Simulation summary

Crystal	Symmetry	Case	Functional	Result	experimental value
cubic YSn$_{3}$ (111) surface	-	10.7 Å thick	PBEsol	surface formation energy 0.54 J/m^2	-
BaAu$_{2}$SnSeS$_{3}$	P1, No. 1	-	PBEsol	hole effective mass (harmonic mean over directions) 0.482 m_0; formation energy referenced to the I222 phases of BaAu$_{2}$SnS$_{4}$ and BaAu$_{2}$SnSe$_{4}$ 3.419 meV/atom	-
tavorite LiFeSO$_{4}$F	-	Nb substitutional on S, 1/4 substitution	r2SCAN	a-axis lattice constant 5.251 angstrom; unit-cell parameter b 5.512 angstrom; c-axis length 7.401 angstrom; mean dopant-site bond length (CN = 4) 1.843 angstrom; atomic volume change ΔΩ/Ω$_{0}$ 3.620 %	-
Mo$_{3}$S$_{4}$	R-3, No. 148	-	GFN1-xTB (tight binding)	theoretical maximum bandgap in the neighbourhood of the Fermi energy 0.458 eV; theoretical gap between the highest occupied and lowest unoccupied levels 0.000 eV	band gap = 0 eV (Mo6PbS8 type, a metal, no gap)